{"compound": "hydroxylated (-111) surface of monoclinic HfO2 (2.3 terminal OH/nm², 2.3 bridging OH/nm², 2.3 H2O/nm²)", "system": "surface Hf atom (bonded to 6 O, and to O of the adsorbate; 2.0 Å below the adsorbate-free surface's top heavy atom) beside adsorbed atomic O, adsorption density 0.76 nm⁻²", "method": "HSE06 ΔSCF on r²SCAN+rVV10 geometries", "remark": "its lab check passed, but had no case like this; less sure for a transition metal in a compound", "EB(Hf 4f7/2) − EB(substrate Hf 4f7/2) [eV]": 0.08}